Crystal	System	Theory	Remark	Apparent barrier (transition state vs. separated reactants) [eV]	Activation barrier from the adsorbed state [eV]	ΔE_TS = E_TS(with inhibitor) − E_TS(without inhibitor), best site on each surface [eV]
amorphous Si₃N₄ surface with 4.3 NH₂ nm⁻² and 4.3 NH nm⁻²	reaction N-H* + MoCl5 → N-MoCl4* + HCl at a full inhibitor layer of methanesulfonic acid (bound by MeSO3H + NH2* → CH3SO3* + NH3; 3.4 per nm²), surface cell area 1.16 nm²	rev-vdW-DF2//r2SCAN+rVV10	not checked against measurements; an unconfirmed saddle; its edge-sharing tetrahedra may be unusually reactive; one patch of a glass that a learned potential made; the slab has a lower form	1.47	2.13	2.31